formula, symmetry, theory, result
monoclinic Li2CdSnS3Se, Cm, DFT (PBEsol), volume per atom 23 Å3/atom
orthorhombic ordered Hf0.75Ti0.25C, Pmmm, HSE06 hybrid DFT, electronic DOS in a window of about ±0.2 eV centered on the Fermi energy 0.091 states/eV per atom